Calculated properties

[DFT (r2SCAN)] rhombohedral Y₃Ni₂Ir₇ (No. 166) (remark: metallic, and in good metals electrons carry most of the heat): bulk over shear modulus = 2.76, longitudinal sound speed = 4.76 km/s, transverse sound speed = 2.35 km/s, mean sound speed = 2.64 km/s, Debye temperature = 307 K, minimum lattice thermal conductivity = 0.81 W/(m K)
[DFT (r2SCAN)] orthorhombic AgSeH (No. 40): electron density of states mass = 0.20 m_e, effective density of conduction states at 300 K = 2.2e+18 per cm³, distance to the next conduction band = 1.66 eV, hole mass = 0.36 m_e, hole density of states mass = 0.51 m_e, effective density of valence states at 300 K = 9.2e+18 per cm³
[r2SCAN+rVV10] monoclinic C₈H₄K₂O₄ (No. 14): electron mass (along b) = 3.6 m_e, electron mass (along c) = 7.4 m_e, electron mass (normal to the bc plane) = 48 m_e
[DFT (r2SCAN)] InBF4 (Pnma): elastic constant (C11) = 27.1 GPa, elastic constant (C12) = 21.9 GPa, elastic constant (C13) = 12.6 GPa, elastic constant (C22) = 26.3 GPa, elastic constant (C23) = 11.8 GPa, elastic constant (C33) = 25.0 GPa